{"compound": "F-terminated amorphous Al2O3 (7.2 F nm⁻²)", "system": "F atom (bonded to Si, and to Al of the surface; F-Si 1.81 Å, F-surface Al 1.76 Å; one of 2 alike) of intact adsorbed SiF4, adsorption density 0.90 nm⁻²", "method": "HSE06 ΔSCF on r2SCAN+rVV10 geometries", "remark": "not checked against measurements; one small patch, and a learned potential made the glass; the surface is metastable, as it has a lower form; at best metastable, as a reacted form is lower; a bond of the surface opens", "F 1s XPS chemical shift referenced to the F atom bonded to Si in the free SiF4 molecule [eV]": -0.48}